an MFM capacitor at V = 0 (film: Pca21 Hf0.5Zr0.5O2 (001), both electrodes: TaN (111) with Ta termination) (8 cation planes thick, ordered alloy, rock-salt TaN strained to fit the film, abrupt single-domain model, polarization counted from cubic fluorite, with 1 O removed for each outermost cation at its top interface, polarized toward the top interface) was studied in r2SCAN+rVV10 (remark: not checked against measurements; an electrode reconstructed), where its out-of-plane electric field in the film (negative if it opposes the polarization) equals -2.5 MV/cm.

a wurtzite Al0.86Sc0.14N(0001) film sandwiched between two Al(111) electrodes under short-circuit boundary conditions (8 cation planes thick, ordered alloy with zigzag chains of the rarer cation, fcc Al strained to fit the film, abrupt single-domain model) was studied in RPBE on r2SCAN+rVV10 geometries (remark: not checked against measurements; an electrode reconstructed), where its out-of-plane electric field in the film (negative if it opposes the polarization) equals 1.3 MV/cm.

a short-circuited metal-ferroelectric-metal capacitor with (001)-oriented Pca21 Hf0.5Zr0.5O2 and TiN(110) electrodes (8 cation planes thick, ordered alloy, rock-salt TiN strained to fit the film, abrupt single-domain model, polarization counted from cubic fluorite) was studied in TASK on r2SCAN+rVV10 geometries (remark: not checked against measurements), where its out-of-plane electric field in the film (negative if it opposes the polarization) equals -8.2 MV/cm.

Within TASK on r2SCAN+rVV10 geometries, tetragonal (P4mm) PbTiO3(001) sandwiched between short-circuited Au(001) electrodes (17 cation planes thick, ending in PbO, fcc Au strained to fit the film, abrupt single-domain model) (remark: not checked against measurements; the electrode is strained by up to 5.7%) is found to have an out-of-plane electric field in the film (negative if it opposes the polarization) of -4.3 MV/cm.

a wurtzite Ga0.67Sc0.33N(0001) film sandwiched between N-terminated ZrN(111) electrodes under short-circuit conditions (8 cation planes thick, ordered alloy with zigzag chains of the rarer cation, rock-salt ZrN strained to fit the film, abrupt single-domain model) was studied in RPBE on r2SCAN+rVV10 geometries (remark: not checked against measurements; an electrode reconstructed), where its out-of-plane electric field in the film (negative if it opposes the polarization) equals -8.0 MV/cm.

Within LDA on r2SCAN+rVV10 geometries, an MFM capacitor at V = 0 (film: Pca21 HfO2 (001), both electrodes: TaC (111) with Ta termination) (8 cation planes thick, rock-salt TaC strained to fit the film, abrupt single-domain model, polarization counted from cubic fluorite) (remark: not checked against measurements) is found to have an out-of-plane electric field in the film (negative if it opposes the polarization) of 4.4 MV/cm.

an MFM capacitor at V = 0 (film: Pca21 ZrO2 (001), both electrodes: ZrB2 (0001) with B termination) (8 cation planes thick, AlB2-type ZrB2 strained to fit the film, abrupt single-domain model, polarization counted from cubic fluorite) was studied in TASK on r2SCAN+rVV10 geometries (remark: not checked against measurements), where its out-of-plane electric field in the film (negative if it opposes the polarization) equals 3.0 MV/cm.

Within r2SCAN+rVV10, a shorted capacitor of polar (Pca21) Hf0.5Zr0.5O2 (111) between Rh(111) electrodes (6 cation planes thick, ordered alloy, fcc Rh strained to fit the film, abrupt single-domain model, polarization counted from cubic fluorite, with 1 O added for each outermost cation at its top interface, polarized away from the top interface) (remark: not checked against measurements) is found to have an out-of-plane electric field in the film (negative if it opposes the polarization) of -4.5 MV/cm.

a shorted capacitor of polar (Pca21) ZrO2 (111) between Ru(0001) electrodes (6 cation planes thick, hcp Ru strained to fit the film, abrupt single-domain model, polarization counted from cubic fluorite, with 1/2 F added for each outermost cation at its top interface, polarized toward the top interface) was studied in PBEsol on r2SCAN+rVV10 geometries (remark: not checked against measurements; rough, as the potential in the film isn't linear; the film became distorted at an interface), where its out-of-plane electric field in the film (negative if it opposes the polarization) equals 1.2 MV/cm.

Within RPBE on r2SCAN+rVV10 geometries, a shorted capacitor of polar (Pca21) HfO2 (001) between Si-ended CoSi2(001) electrodes (8 cation planes thick, fluorite-type CoSi2 strained to fit the film, abrupt single-domain model, polarization counted from cubic fluorite) (remark: not checked against measurements; the electrode is strained by up to 5.6%) is found to have an out-of-plane electric field in the film (negative if it opposes the polarization) of -0.1 MV/cm.

a shorted ferroelectric capacitor with P4mm PbZr0.5Ti0.5O3(001) meeting the terminal Ni plane of NiAl(001) at both interfaces (17 cation planes thick, ending in PbO, ordered alloy, CsCl-type NiAl strained to fit the film, abrupt single-domain model) was studied in RPBE on r2SCAN+rVV10 geometries (remark: not checked against measurements), where its out-of-plane electric field in the film (negative if it opposes the polarization) equals -2.1 MV/cm.

Within PBEsol on r2SCAN+rVV10 geometries, a wurtzite-phase GaN(0001) capacitor with IrO2-terminated SrIrO3(001) top and bottom electrodes shorted together (8 cation planes thick, cubic perovskite SrIrO3 strained to fit the film, single domain) (remark: not checked against measurements; an electrode reconstructed; an interface reacted; sensitive to spin) is found to have an out-of-plane electric field in the film (negative if it opposes the polarization) of -0.9 MV/cm.

Within TASK on r2SCAN+rVV10 geometries, a short-circuited Ru(0001)/Hf0.5Zr0.5O2(111)/Ru(0001) capacitor with a polar Pca2_1 film (6 cation planes thick, ordered alloy, hcp Ru strained to fit the film, abrupt single-domain model, polarization counted from cubic fluorite, with Ta in place of the metal of the electrode's first plane at its top interface, polarized away from the top interface) (remark: not checked against measurements; an electrode reconstructed) is found to have an out-of-plane electric field in the film (negative if it opposes the polarization) of 5.6 MV/cm.

an MFM capacitor at V = 0 (film: Pca21 ZrO2 (001), both electrodes: TiN (111) with Ti termination) (8 cation planes thick, rock-salt TiN strained to fit the film, abrupt single-domain model, polarization counted from cubic fluorite, with 1 O added for each outermost cation at its top interface, polarized toward the top interface) was studied in LDA on r2SCAN+rVV10 geometries (remark: not checked against measurements), where its out-of-plane electric field in the film (negative if it opposes the polarization) equals 1.2 MV/cm.

Within PBEsol on r2SCAN+rVV10 geometries, a wurtzite Zn0.67Mg0.33O(0001) film sandwiched between Al-terminated RhAl(001) electrodes under short-circuit conditions (8 cation planes thick, ordered alloy with zigzag chains of the rarer cation, CsCl-type RhAl strained to fit the film, single domain) (remark: not checked against measurements; the electrode is strained by up to 5.8%; an interface reacted; a band edge is near the Fermi level in r2SCAN+rVV10, so carriers may spill into the film) is found to have an out-of-plane electric field in the film (negative if it opposes the polarization) of 2.9 MV/cm.

Within r2SCAN+rVV10, a polar orthorhombic Hf0.5Zr0.5O2(001) thin film (space group Pca2_1) with silicon-terminated CoSi2(001) top and bottom electrodes shorted together (8 cation planes thick, ordered alloy, fluorite-type CoSi2 strained to fit the film, abrupt single-domain model, polarization counted from cubic fluorite, with 1/2 O added for each outermost cation at its top interface, polarized toward the top interface) (remark: not checked against measurements; the electrode is strained by up to 5.1%) is found to have an out-of-plane electric field in the film (negative if it opposes the polarization) of -2.4 MV/cm.

Within PBEsol on r2SCAN+rVV10 geometries, a polar o-phase (Pca21) Hf0.5Zr0.5O2(001) capacitor with LaO-terminated LaNiO3(001) top and bottom electrodes shorted together (8 cation planes thick, ordered alloy, cubic perovskite LaNiO3 strained to fit the film, abrupt single-domain model, polarization counted from cubic fluorite) (remark: not checked against measurements; the electrode is strained by up to 6.2%; an electrode reconstructed) is found to have an out-of-plane electric field in the film (negative if it opposes the polarization) of -2.0 MV/cm.

Within PBEsol on r2SCAN+rVV10 geometries, a wurtzite AlN(0001) film sandwiched between Ti-terminated TiN(111) electrodes under short-circuit conditions (8 cation planes thick, rock-salt TiN strained to fit the film, abrupt single-domain model, with 2/3 N added for each outermost cation at its top interface, polarized away from the top interface) (remark: not checked against measurements; an electrode reconstructed) is found to have an out-of-plane electric field in the film (negative if it opposes the polarization) of -3.3 MV/cm.

Within LDA on r2SCAN+rVV10 geometries, a short-circuited W(110)/Hf0.5Zr0.5O2(001)/W(110) capacitor with a polar Pca2_1 film (8 cation planes thick, ordered alloy, bcc W strained to fit the film, abrupt single-domain model, polarization counted from cubic fluorite, with Nb in place of all the outermost cations and 1/2 O added for each outermost cation at its top interface, polarized toward the top interface) (remark: not checked against measurements) is found to have an out-of-plane electric field in the film (negative if it opposes the polarization) of 0.8 MV/cm.

a short-circuited Ru(0001)/HfO2(111)/Ru(0001) capacitor with a polar Pca2_1 film (10 cation planes thick, hcp Ru strained to fit the film, abrupt single-domain model, polarization counted from cubic fluorite) was studied in PBEsol on r2SCAN+rVV10 geometries (remark: not checked against measurements), where its out-of-plane electric field in the film (negative if it opposes the polarization) equals 1.0 MV/cm.

a wurtzite Al0.86Sc0.14N(0001) film sandwiched between V-terminated VN(111) electrodes under short-circuit conditions (8 cation planes thick, ordered alloy with zigzag chains of the rarer cation, rock-salt VN strained to fit the film, abrupt single-domain model) was studied in LDA on r2SCAN+rVV10 geometries (remark: not checked against measurements), where its out-of-plane electric field in the film (negative if it opposes the polarization) equals 4.7 MV/cm.

a shorted capacitor of polar (Pca21) HfO2 (001) between Ir(111) electrodes (8 cation planes thick, fcc Ir strained to fit the film, abrupt single-domain model, polarization counted from cubic fluorite) was studied in RPBE on r2SCAN+rVV10 geometries (remark: not checked against measurements; the electrode is strained by up to 6.4%), where its out-of-plane electric field in the film (negative if it opposes the polarization) equals 1.8 MV/cm.

a shorted capacitor of polar (Pca21) HfO2 (001) between Ti-ended TiN(111) electrodes (8 cation planes thick, rock-salt TiN strained to fit the film, abrupt single-domain model, polarization counted from cubic fluorite, with 1 O removed for each outermost cation at its top interface, polarized away from the top interface) was studied in LDA on r2SCAN+rVV10 geometries (remark: not checked against measurements), where its out-of-plane electric field in the film (negative if it opposes the polarization) equals 0.1 MV/cm.

Within RPBE on r2SCAN+rVV10 geometries, a wurtzite Zn0.67Mg0.33O(0001) film sandwiched between Ir-terminated IrAl(001) electrodes under short-circuit conditions (8 cation planes thick, ordered alloy with zigzag chains of the rarer cation, CsCl-type IrAl strained to fit the film, abrupt single-domain model) (remark: not checked against measurements; the electrode is strained by up to 6.2%; a band edge is near the Fermi level in r2SCAN+rVV10, so carriers may spill into the film) is found to have an out-of-plane electric field in the film (negative if it opposes the polarization) of 4.1 MV/cm.